r²SCAN+rVV10 gives FeGa (Cmcm) (remark: not the ground state) a formation energy from the elements of 0.0 eV per atom.
SevenNet-0 (machine-learned potential) gives BaSr4O5 (C2/m) a formation energy from the elements of -2.7 eV per atom.
SCAN predicts that NaCuS (P63/mmc) has a formation energy from the elements of -0.8 eV per atom.
SCAN gives Sc3Sb2Se (P-3m1) a formation energy from the elements of -1.3 eV per atom.